{"formula": "SrMg2WN4", "sg": "Pmn21", "case": "electrons", "xc": "HSE06 + SOC", "(PF/τ)_max (300 K) [×10¹⁰ W/(m K² s)]": 4.2, "(PF/τ)_max (600 K) [×10¹⁰ W/(m K² s)]": 11, "(PF/τ)_max (900 K) [×10¹⁰ W/(m K² s)]": 19}
{"formula": "anorpiment (As2S3)", "sg": "P-1", "case": "holes", "xc": "r²SCAN + SOC", "(PF/τ)_max (300 K) [×10¹⁰ W/(m K² s)]": 5.6, "(PF/τ)_max (600 K) [×10¹⁰ W/(m K² s)]": 12, "(PF/τ)_max (900 K) [×10¹⁰ W/(m K² s)]": 16}
{"formula": "cubic germanium monotelluride", "sg": "No. 225", "case": "electron transport", "xc": "r²SCAN + SOC", "remark": "The undoped crystal's own electrons and holes change the coefficient by 10 μV/K or more up to 10¹⁹ per cm³ at 300 K, up to 10²⁰ at 600 K and up to 10²⁰ at 900 K, and the second set's often at heavier doping and lower temperature too. Those values, of which some even have their sign reversed, hang on the gap, and on giving electrons and holes the same relaxation time. r2SCAN can close a real gap. HSE06 gives these bands a gap of 0.29 eV", "maximum S²σ/τ at 300 K for abs(S) ≥ 100 μV/K [×10¹⁰ W/(m K² s)]": 41}
{"formula": "Cu2BeSiSe4", "sg": "I-42m", "case": "electrons", "xc": "r²SCAN + SOC", "remark": "The undoped crystal's own electrons and holes change the coefficient by 10 μV/K or more up to 10¹⁸ per cm³ at 900 K, and the second set's often at heavier doping and lower temperature too. Those values hang on the gap, and on giving electrons and holes the same relaxation time. r2SCAN usually makes a gap too narrow. HSE06 gives these bands a gap of 1.63 eV", "(PF/τ)_max (300 K) [×10¹⁰ W/(m K² s)]": 6.9, "(PF/τ)_max (600 K) [×10¹⁰ W/(m K² s)]": 26, "(PF/τ)_max (900 K) [×10¹⁰ W/(m K² s)]": 54}
{"formula": "Y2(SO4)3", "sg": "R-3c", "case": "holes", "xc": "HSE06 + SOC", "remark": "The holes are so heavy that they may hop rather than move in bands, which the calculation assumes", "(PF/τ)_max (300 K) [×10¹⁰ W/(m K² s)]": 6.3, "(PF/τ)_max (600 K) [×10¹⁰ W/(m K² s)]": 7.5, "(PF/τ)_max (900 K) [×10¹⁰ W/(m K² s)]": 7.5}
{"formula": "Sr2ZnSbN", "sg": "P21/m", "case": "electrons", "xc": "r²SCAN + SOC", "remark": "The undoped crystal's own electrons and holes change the coefficient by 10 μV/K or more up to 10¹⁸ per cm³ at 600 K and up to 10¹⁹ at 900 K, and the second set's often at heavier doping and lower temperature too. Those values, of which some even have their sign reversed, hang on the gap, and on giving electrons and holes the same relaxation time. r2SCAN usually makes a gap too narrow. HSE06 gives these bands a gap of 1.00 eV", "(PF/τ)_max (300 K) [×10¹⁰ W/(m K² s)]": 14, "(PF/τ)_max (600 K) [×10¹⁰ W/(m K² s)]": 31, "(PF/τ)_max (900 K) [×10¹⁰ W/(m K² s)]": 43}
{"formula": "Al2SiTe", "sg": "No. 122", "case": "p-type carriers", "xc": "HSE06 + SOC", "(PF/τ)_max (300 K) [×10¹⁰ W/(m K² s)]": 10, "(PF/τ)_max (600 K) [×10¹⁰ W/(m K² s)]": 36, "(PF/τ)_max (900 K) [×10¹⁰ W/(m K² s)]": 65}
{"formula": "MgCa2Li4Si2N6", "sg": "No. 12", "case": "electron transport", "xc": "r²SCAN + SOC", "maximum S²σ/τ at 300 K for abs(S) ≥ 100 μV/K [×10¹⁰ W/(m K² s)]": 6.8}
{"formula": "GaTaO4", "sg": "I41md", "case": "holes", "xc": "HSE06 + SOC", "(PF/τ)_max (300 K) [×10¹⁰ W/(m K² s)]": 5.6, "(PF/τ)_max (600 K) [×10¹⁰ W/(m K² s)]": 15, "(PF/τ)_max (900 K) [×10¹⁰ W/(m K² s)]": 25}
{"formula": "hexalithium uranate", "sg": "No. 166", "case": "p-type carriers", "xc": "HSE06 + SOC", "(PF/τ)_max (300 K) [×10¹⁰ W/(m K² s)]": 7.6, "(PF/τ)_max (600 K) [×10¹⁰ W/(m K² s)]": 19, "(PF/τ)_max (900 K) [×10¹⁰ W/(m K² s)]": 23}
{"formula": "germanium monoselenide", "sg": "No. 166", "case": "electron transport", "xc": "HSE06 + SOC", "(PF/τ)_max (300 K) [×10¹⁰ W/(m K² s)]": 15, "(PF/τ)_max (600 K) [×10¹⁰ W/(m K² s)]": 39, "(PF/τ)_max (900 K) [×10¹⁰ W/(m K² s)]": 79}
{"formula": "Bi2Ca2Ba2Se", "sg": "No. 139", "case": "electron transport", "xc": "r²SCAN + SOC", "remark": "The undoped crystal's own electrons and holes change the coefficient by 10 μV/K or more up to 10¹⁸ per cm³ at 600 K and up to 10¹⁹ at 900 K, and the second set's often at heavier doping and lower temperature too. Those values hang on the gap, and on giving electrons and holes the same relaxation time. r2SCAN usually makes a gap too narrow. HSE06 gives these bands a gap of 0.45 eV", "(PF/τ)_max (300 K) [×10¹⁰ W/(m K² s)]": 2.6, "(PF/τ)_max (600 K) [×10¹⁰ W/(m K² s)]": 7.2, "(PF/τ)_max (900 K) [×10¹⁰ W/(m K² s)]": 18}
{"formula": "ZnHg3S4", "sg": "No. 215", "case": "electron transport", "xc": "r²SCAN + SOC", "remark": "The undoped crystal's own electrons and holes change the coefficient by 10 μV/K or more up to 10¹⁸ per cm³ at 600 K and up to 10¹⁸ at 900 K, and the second set's often at heavier doping and lower temperature too. Those values hang on the gap, and on giving electrons and holes the same relaxation time. r2SCAN usually makes a gap too narrow. HSE06 gives these bands a gap of 1.04 eV", "(PF/τ)_max (300 K) [×10¹⁰ W/(m K² s)]": 0.90, "(PF/τ)_max (600 K) [×10¹⁰ W/(m K² s)]": 2.6, "(PF/τ)_max (900 K) [×10¹⁰ W/(m K² s)]": 4.9}
{"formula": "BaAgAuSe2", "sg": "Cmme", "case": "electrons", "xc": "HSE06 + SOC", "(PF/τ)_max (300 K) [×10¹⁰ W/(m K² s)]": 15, "(PF/τ)_max (600 K) [×10¹⁰ W/(m K² s)]": 45, "(PF/τ)_max (900 K) [×10¹⁰ W/(m K² s)]": 77}
{"formula": "Ag2Ba3S4", "sg": "No. 12", "case": "p-type carriers", "xc": "HSE06 + SOC", "(PF/τ)_max (300 K) [×10¹⁰ W/(m K² s)]": 9.1, "(PF/τ)_max (600 K) [×10¹⁰ W/(m K² s)]": 23, "(PF/τ)_max (900 K) [×10¹⁰ W/(m K² s)]": 35}
{"formula": "VBa4N4", "sg": "No. 2", "case": "electron transport", "xc": "r²SCAN + SOC", "remark": "The undoped crystal's own electrons and holes change the coefficient by 10 μV/K or more up to 10¹⁹ per cm³ at 300 K, up to 10²⁰ at 600 K and up to 10²¹ at 900 K, and the second set's often at heavier doping and lower temperature too. Those values hang on the gap, and on giving electrons and holes the same relaxation time. r2SCAN usually makes a gap too narrow. HSE06 gives these bands a gap of 0.36 eV", "(PF/τ)_max (300 K) [×10¹⁰ W/(m K² s)]": 9.1, "(PF/τ)_max (600 K) [×10¹⁰ W/(m K² s)]": 17, "(PF/τ)_max (900 K) [×10¹⁰ W/(m K² s)]": 17}